First-principles data

Q: What does HSE06 give for a Mg_{Al}-Li_{Al} pair in 2H-AlN (charge -1, spin 1, about Cs symmetry, nucleus: Al with 4 N at 1.84 to 1.90 Å, 3.87 Å from the atom with the most spin, mean of 2 alike) (remark: the isotropic part lacks core polarization)?
A: The smallest-magnitude principal value of the ²⁷Al hyperfine tensor is -12.2 MHz, the intermediate-magnitude principal value of the ²⁷Al hyperfine tensor is -13.7 MHz and the largest-magnitude principal value of the ²⁷Al hyperfine tensor is -14.1 MHz.